We ran PBEsol on HSE06 geometries on Si on In's site next to interstitial O in bixbyite In2O3 [Ia-3] (charge +2, spin 1/2, on the In site with 6 O at a mean 2.19 Å, about C1 symmetry, nucleus: In with 6 O at 2.11 to 2.21 Å, 2.6 Å from the atom with the most spin) (remark: the isotropic part lacks core polarization) and found that its isotropic ¹¹⁵In hyperfine coupling a is -21.9 MHz and its axial ¹¹⁵In hyperfine coupling b (A∥ = a + 2b) is -0.47 MHz.